Simulation summary

With PET-OMat-S (machine-learned potential), we obtain for CdHgSSe (space group P3m1) (remark: without LO-TO splitting) a top optical phonon of 241 cm⁻¹.
Calculations on rhombohedral COTe (space group R3m) (+2% uniaxial strain along [11-20], other dimensions held) with r2SCAN+D3(BJ) (remark: doubtful: the differences between the cells may be largely numerical noise or rounding; without LO-TO splitting) yield a top optical phonon of 1976 cm⁻¹.
With EAM (force field), we obtain for Ti2Mg5 (space group R-3m) (remark: without LO-TO splitting) a top optical phonon of 280 cm⁻¹.
With PBEsol, we obtain for tetragonal CoPt₄Ni₂Cu (space group P4mm) (remark: without LO-TO splitting) a top optical phonon of 257 cm⁻¹.
With SevenNet-0 (machine-learned potential), we obtain for orthorhombic Ca₂CeIr (space group Cmcm) (remark: without LO-TO splitting) a top optical phonon of 178 cm⁻¹.
With PBEsol, we obtain for tetragonal Sc₅Zn₄Al (space group P4/mmm) (remark: without LO-TO splitting) a top optical phonon of 283 cm⁻¹.
Calculations on trigonal Ba₃La₆CoNi₂ (space group P-31m) with MACE-MPA-0 (machine-learned potential) (remark: without LO-TO splitting) yield a top optical phonon of 135 cm⁻¹.
Calculations on tetragonal FeCo₃ (space group I4/mmm) with PBEsol (remark: without LO-TO splitting) yield a top optical phonon of 310 cm⁻¹.
Calculations on tetragonal V₈Cr (space group I4/mmm) with PBEsol (remark: without LO-TO splitting) yield a top optical phonon of 266 cm⁻¹.
Calculations on orthorhombic ZnNi₅ (space group Cmmm) with SevenNet-0 (machine-learned potential) (remark: without LO-TO splitting) yield a top optical phonon of 279 cm⁻¹.
Calculations on monoclinic TiPdAu₆ (space group C2/m) with SevenNet-0 (machine-learned potential) (remark: without LO-TO splitting) yield a top optical phonon of 145 cm⁻¹.
With PBEsol, we obtain for Tl2HCl (space group P4/mmm) (remark: without LO-TO splitting) a top optical phonon of 129 cm⁻¹.
With PBEsol, we obtain for hexagonal V₅Ge (space group P-62m) (remark: without LO-TO splitting) a top optical phonon of 318 cm⁻¹.
With MACE-MPA-0 (machine-learned potential), we obtain for Hg3Zn4S5Se2 (space group R3m) (remark: without LO-TO splitting) a top optical phonon of 298 cm⁻¹.
With PET-MAD-S 1.6 (machine-learned potential), we obtain for cubic Zr₆AgAu (space group Pm-3) (remark: without LO-TO splitting) a top optical phonon of 205 cm⁻¹.
Calculations on AuCuGaAl (space group F-43m) with HSEsol+SOC (remark: without LO-TO splitting) yield a top optical phonon of 216 cm⁻¹.
Calculations on trigonal Ti₄Si₂CN (space group P-3m1) with PBEsol (remark: without LO-TO splitting) yield a top optical phonon of 663 cm⁻¹.
Calculations on IrSeF (space group P3m1) with LDA (remark: doubtful: it relaxed to a cell whose proportions differ from the given one's by over 8%; without LO-TO splitting) yield a top optical phonon of 326 cm⁻¹.
Calculations on orthorhombic InGa₃Al₂N₆ (space group C222) (-2% biaxial strain in the (001) plane) with PBEsol (remark: without LO-TO splitting) yield a top optical phonon of 721 cm⁻¹.
With PET-OMAD-S (machine-learned potential), we obtain for tetragonal Zr₂Pt₂GaBi (space group I-42d) (remark: without LO-TO splitting) a top optical phonon of 226 cm⁻¹.
Calculations on Pb2Hg3ZnS6 (space group P3m1) with PET-OMat-S (machine-learned potential) (remark: without LO-TO splitting) yield a top optical phonon of 274 cm⁻¹.
With PET-OMat-S (machine-learned potential), we obtain for tetragonal Ba₅Mg (space group P4/mmm) (remark: without LO-TO splitting) a top optical phonon of 145 cm⁻¹.
Calculations on orthorhombic LaCrC₂ (space group Amm2) with PBEsol (remark: without LO-TO splitting) yield a top optical phonon of 1110 cm⁻¹.
With vdW-DF-C09, we obtain for hexagonal LiNbS₂ (space group P-6m2) (remark: without LO-TO splitting) a top optical phonon of 408 cm⁻¹.